CaBaN12 (space group #6) by SCAN+rVV10 (remark: doubtful: the cell and its end members may not have kept one structure) → energy relative to the composition-weighted average of BaN6 and CaN6 in their P21/m forms 20.97 meV atom⁻¹